- Ta5WN3 (Cm): DFT (PBE) volume 13.3 Å³/atom
- ordered HfS0.5Se1.5, sheet: DFT (PBE) ionization energy 5.56 eV
- Hf6TaNbC8 (C2/m), -1.5% biaxial strain in the (001) plane: DFT (r2SCAN) density of states within about 0.4 eV of the Fermi level 0.201 states/eV per atom, mean in-plane stress, positive in tension -9.623 GPa
- YTaO4 (P2_1): DFT (PBEsol) mean electron effective mass 1.39 m_e
- Ti2CN (R-3m), +1.6% uniaxial strain along [0001]: PET-MAD-S 1.6 (machine-learned potential) energy relative to the unstrained cell 2.898 meV/atom, uniaxial stress, positive in tension 5.953 GPa
- GaAl2PAs2 (P3m1): DFT (PBEsol) calculated band gap 1.19 eV
- ordered Sc0.75In0.25N (Cmmm): DFT (PBEsol) calculated band gap 0.70 eV
- LiAuTa2O6 (R3): HSE03 calculated smallest direct gap 2.767 eV
- CrOBr, sheet, +3% biaxial strain in its plane: DFT (r2SCAN) (remark: doubtful) electron affinity 4.84 eV
- Zr5SiN8 (I-4): DFT (r2SCAN) calculated band gap 1.85 eV
- LaYB4C4 (P4/m): DFT (PBE) calculated band gap 0.00 eV
- ScPb2BiO6 (Amm2): LAK volume 15.1 Å³/atom